When a pair made of a germanium-on-aluminum substitution and a boron-on-aluminum substitution in wurtzite aluminum nitride [P6₃mc, #186] (charge -1, atom: N with 1 B at 1.39 Å and 2 Al at 1.84 to 1.85 Å, 1.4 Å from the defect) is calculated with r²SCAN, the Bader charge of N (ground state) is -2.28 e and the change in the Bader charge of N (from the perfect crystal) is 0.13 e.
When N at a vacancy trap on the B sublattice of hafnium diboride [P6/mmm, #191] (N next to 2 B) is calculated with r²SCAN, the Bader charge of N is -1.96 e and the Bader volume of N is 10.8 Å³.